We ran r2SCAN meta-GGA on rhombohedral LiSr₃OsO₆ (R3̄c) and found that its total magnetic moment per atom is 0.0 μ_B/atom.

We ran r2SCAN meta-GGA on cubic TaNbMoFe (F4̄3m) and found that its C11 is 366 GPa, its C12 is 121 GPa and its C44 is 78.6 GPa.

We ran r2SCAN meta-GGA on orthorhombic VRhAs (Pnma) and found that its electric field gradient V_zz at As is 3.19 ×10²¹ V/m², its asymmetry parameter of the electric field gradient at As is 0.64, its modulus of the arsenic nuclear quadrupole coupling e²Qq/h is 24.0 MHz and its frequency of the uppermost As NQR line is 12.8 MHz.

When trigonal Y₃PtZn₂ (P3̄m1) is calculated with r2SCAN meta-GGA, the closest Y–Zn contact distance is 3.00 Å and the closest Y–Pt contact distance is 3.02 Å.